[r²SCAN] RbAg7S4 (space group P4/n): optical dielectric constant = 7.62, frequency of the softest optical mode at the Brillouin-zone center = 15 cm-1, top of the phonon spectrum at Γ with the LO–TO correction applied = 300 cm-1